With DFT (LDA), we obtain for orthorhombic Pb2SnS3 (lead tin sulfide) (Immm, no. 71) (+1.5% biaxial strain in the (010) plane) a calculated Eg of 0.0 eV. Calculations on CaAl2ZrO6 (R3) with MACE-MPA-0+D3(BJ) (machine-learned potential) yield an average volume per atom of 10 Å³ per atom. Calculations on ScGeSbTe4 (R3m) with r2SCAN+rVV10 (remark: without LO-TO splitting) yield a highest-frequency Γ mode without LO–TO splitting of 245 cm-1. With hybrid DFT (HSE06), we obtain for trigonal ZnCd2Se3 (zinc cadmium selenide) (P3m1, no. 156) (-1% uniaxial strain along [0001]) an average volume per atom of 27 Å³ per atom. Calculations on orthorhombic MgCdInBi intermetallic (Pmmm, no. 47) (-1.6% uniaxial strain along [001]) with DFT-PBEsol yield a calculated Eg of 0.0 eV. With hybrid DFT (HSE06), we obtain for MgAgZn (Imma) a calculated Eg of 0.0 eV. With DFT-PBEsol, we obtain for In2Ga4P3Sb3 (P3m1) (remark: without LO-TO splitting) a highest-frequency Γ mode without LO–TO splitting of 348 cm-1. Calculations on trigonal GaIn2NAs2 (P3m1, no. 156) with DFT-PBEsol yield an elastic-constant Debye temperature TD of 269.9 K.